At the DFT-PBEsol level, a neutral H interstitial in Fe (Fm-3m) (27-atom cell, from the pure elements) (remark: doubtful: the cells may be in different spin or electronic states, so their differences needn't come from the stated change) shows a defect formation enthalpy ΔHf of -0.2 eV.
At the DFT-r2SCAN level, Y2ScInAlN5 (Imm2) shows a V/N of 12 Å^3/atom.
At the DFT-PBEsol level, Mg substituting for Al in AlSb (Cmc21) (under +0.5% of biaxial strain in the (11-20) plane, 1 in 16) shows a cell length a of 4.333 Å, a b-axis length of 7.570 Å, a c lattice constant of 7.196 Å, a mean distance between the dopant and its 4 nearest neighbours of 2.767 Å and a change in average atomic volume of -0.025 %.
At the DFT-PBEsol level, Sc2AlN3 (#12) shows a CBM effective mass of 0.20 m₀.
According to r2SCAN0, Zn7Hg2S3Te6 (#8) (remark: doubtful: it includes the strain energy of another functional's geometry) has an energy of mixing ΔE_mix (reference states: Hg3STe2 and Zn3STe2, both in space group P3m1) of 7.276 meV per atom.
At the DFT-r2SCAN level, Nb incorporated on the Ti sublattice (Nb_Ti) (site 1 of 3) in HfTi5N6 (#2) (1 out of 15) shows a cell length a of 3.045 Å, a b-axis length of 6.085 Å, a c lattice constant of 6.809 Å, a mean distance between the dopant and its 6 nearest neighbours of 2.204 Å and a change in average atomic volume of 0.700 %.
According to DFT-PBEsol, Li2Pt3B(001) surface (#212) (8.4 Å thick film) has a γ_surf of 1.7 J/m^2.
According to MACE-MPA-0 (machine-learned potential), InGaAl2O6 (Cm) (remark: doubtful: the cell and its end members may not have kept one structure) has an energy of mixing ΔE_mix (reference states: GaAlO3 and InAlO3, both in space group Cm) of -27.03 meV per atom.
According to DFT-PBEsol, Nb3Te4(0001) surface (#176) (3.6 Å thick film) has a workfunction of 4.3 eV.
According to DFT-r2SCAN, Bi incorporated on the Mg sublattice (Bi_Mg) in MgZn3O4 (#156) (1 out of 4) has an energy of substitution of 6.4 eV.
According to DFT-PBEsol, P on a lattice site (P_C) in a sheet of C (carbon) (1 out of 32) has a total spin moment per cell of 1 Bohr magnetons.
According to DFT-PBE, Ti4Co4Sb3As (#215) has an enthalpy of formation of -0.7 eV per atom.
At the DFT-PBEsol level, S incorporated on the C sublattice (S_C) in antiperovskite La3InC (12.5% S-doped) shows a cell length a of 5.206 Å, a mean distance between the dopant and its 6 nearest neighbours of 2.755 Å and a change in average atomic volume of 2.389 %.
At the DFT-PBEsol level, Ga2AlAs3 (#8) (at a (001) biaxial strain of -1%) shows a cell length a of 6.992 Å, a b-axis length of 11.91 Å and a c lattice constant of 3.973 Å.
According to rSCAN, neutral antisite Ge on the Sn sublattice (Ge_Sn) in SnGeO4 (#65) (24-atom cell, chemical potentials of the pure elements) (remark: doubtful: it includes the strain energy of another functional's geometry) has a defect formation enthalpy ΔHf of 0.5 eV.
At the DFT-PBE level, the (100) surface of D022-TiGa3 (I4/mmm) (5.7 Å film) shows a near-Fermi-level density of states (DOS, window half-width ≈ 0.2 eV) of 0.882 states/eV per atom.
According to DFT-PBE, the (100) surface of WMoGe2Si2 (Cmmm) (7.0 Å film) has a workfunction of 4.3 eV.
At the MACE-MPA-0 (machine-learned potential) level, Lu4Pt2CoNiSb4 (#160) shows a G_VRH of 51.38 GPa, an E_VRH of 133.0 GPa, a C11 of 173.7 GPa, a C12 of 74.98 GPa, a C13 of 73.94 GPa and a C33 of 175.1 GPa.
At the r2SCAN+SOC level, Sn5Ge11 (#25) shows a near-Fermi-level density of states (DOS, window half-width ≈ 0.4 eV) of 0.043 states/eV per atom.
At the PBE+D3(BJ) level, a sheet of CuSnO2 (P4mm) (1 layer) shows a cleavage energy Ecl of 0.4 J/m^2.
At the DFT-PBE level, In2PSb (#166) shows an enthalpy of formation of 0.0 eV per atom.
According to DFT-PBEsol, MnP-type iridium monosilicide(100) surface (#62) (5.5 Å thick film) has a near-Fermi-level density of states (DOS, window half-width ≈ 0.2 eV) of 0.880 states/eV per atom.
According to PBE+D3(BJ), a sheet of Bi4AsTe4Cl (C2/m) (1 layer) has a calculated E_gap of 0.3 eV.
According to DFT (LDA), diamond-cubic elemental tin(110) surface (9.5 Å thick hydrogen-passivated film) has an ionization potential of 4.6 eV.